First-principles data

HSE06 gives Sc replacing Ni in 2H-barium nickel trioxide (#194) (substituted fraction x = 1/6) a computed widest gap near the Fermi level of 2.955 eV, a computed gap between filled and empty levels of 0.000 eV, a net spin moment of the cell of 1 μB and a largest spin moment on one atom of 0.124 μB.